Simulation summary

compound; space group; system; functional; result
TcAg2Zn; P4/nmm; -; DFT (r2SCAN); "density 10.04 g/cc; energy relative to the most stable decomposition products 20 meV atom⁻¹; cohesive energy per atom 3.40 eV atom⁻¹; total DOS at the Fermi energy 0.33 per eV per atom"
RbInO2; I-42d; -; hybrid DFT (HSE06); calculated E_gap 3.18 eV
Co5Ge; P21/m; double counting: fixed, bands: r2scan, kelvin: 600; r²SCAN+DMFT at 600 K with a fixed double counting; relative DMFT spectral weight of the magnetic ions at the poorer gap edge (taken as 0 for no gap or a gap set by a wide band) 0.00 %
Au4Bi2S; I4/mmm; -; r²SCAN+rVV10; "density 12.93 g/cc; energy relative to the most stable decomposition products 252 meV atom⁻¹; cohesive energy per atom 3.20 eV atom⁻¹; total DOS at the Fermi energy 0.30 per eV per atom"
Ba4TaV3O12; Immm; -; DFT (r2SCAN); "shear modulus G 112 GPa; Young's modulus 272 GPa"
CuIn2GeO6; Pna21; -; DFT (r2SCAN); "density 6.24 g/cc; energy relative to the most stable decomposition products 169 meV atom⁻¹; cohesive energy per atom 4.42 eV atom⁻¹"
TiCu3Si3; Cmcm; -; DFT (r2SCAN); magnetic moment per atom 0.00 Bohr magnetons per atom
Cu2Sb-type MnAlGe; P4/nmm; (001) surface; DFT (PBEsol); surface energy per unit area 1.47 J/m^2
CrMn2Pd; Cmcm; -; DFT (r2SCAN); "density 7.56 g/cc; energy relative to the most stable decomposition products 30 meV atom⁻¹; cohesive energy per atom 3.75 eV atom⁻¹; total DOS at the Fermi energy 0.39 per eV per atom"
Ti5VN8; F-43m; -; DFT (r2SCAN); average volume per atom 10.6 Å3/atom
Mg4SnO5; C2; -; r²SCAN+rVV10; "density 4.38 g/cc; energy relative to the most stable decomposition products 131 meV atom⁻¹; cohesive energy per atom 5.08 eV atom⁻¹"
Au2AgGa; Pmc21; -; PET-MAD, harmonic, on a structure that the potential relaxed and DFT didn't; "lowest Γ-point optical phonon frequency from a machine-learned potential (negative if imaginary) 8 1/cm; MLIP highest zone-center phonon frequency without the non-analytical correction 194 1/cm; lowest vibrational wavenumber among modes that double the unit cell (machine-learned force field, negative when imaginary) 4 1/cm; largest imaginary phonon frequency from a machine-learning potential (given as negative, 0 if none) 0 1/cm; highest phonon frequency from a machine-learned interatomic potential 195 1/cm; average phonon frequency from a machine-learning interatomic potential 102 1/cm"
Al2SbAs; I-42d; -; hybrid DFT (HSE06); calculated direct band gap 1.84 eV
Cu2SnPS4F; I-4; -; r²SCAN+rVV10; "density 4.19 g/cc; energy relative to the most stable decomposition products 54 meV atom⁻¹; cohesive energy per atom 3.85 eV atom⁻¹"
CdAu2GeTe4; I-4; -; r²SCAN+rVV10; "density 7.28 g/cc; energy relative to the most stable decomposition products 86 meV atom⁻¹; cohesive energy per atom 2.98 eV atom⁻¹; total DOS at the Fermi energy 0.04 per eV per atom"
Co3Si5; Cmcm; -; DFT (r2SCAN); "density 5.52 g/cc; cohesive energy per atom 5.08 eV atom⁻¹; total DOS at the Fermi energy 0.215 per eV per atom"